Calculations on HfO2 (No. 62) with DFT (PBE) yield an effective mass of electrons of 0.61 m₀. Calculations on ordered KCl0.75Br0.25 (No. 166) (+3% biaxial strain in the (0001) plane, other dimensions held) with DFT (r2SCAN) yield an effective mass of electrons of 0.44 m₀.